1. Hf4FeCuP2 in Pm, +2% uniaxial strain along [001]: BEEF-vdW theoretical energy band gap 0.00 eV
2. Zn2AlNSe2 in Cmc21: RS-DDH theoretical energy band gap 2.86 eV
3. tetragonal CaTiO3 perovskite, uniaxial [001] strain of -2.25%: HSE06 theoretical energy band gap 3.81 eV; vs measured: unstrained CaTiO3 (perovskite): band gap 3.5 eV (approximate value)
4. Ag2MoBr6 in R-3, +0.5% uniaxial strain along [11-20]: PBEsol+DMFT theoretical energy band gap 0.00 eV